Q: What does PBEsol+U+D3 give for AuLuO2 (P63/mmc)?
A: The V/N is 15.3 Å³ per atom.

Task: estimate the DFT (PBEsol) result for LuYO2H2 (P-4m2).
Answer: V/N 11.6 Å³ per atom